{"compound": "PbPtTeO6", "space_group": "P-31c, No. 163", "method": "r²SCAN", "density [g/cm³]": 8.02, "energy above competing phases [meV/atom]": -38, "cohesive energy [eV/atom]": 4.13}